Calculated properties

crystal & symmetry & functional & computed bandgap energy [eV] \\
\hline
spinel Y2CdS4 & Fd-3m & DFT-HSE06 & 2.1 \\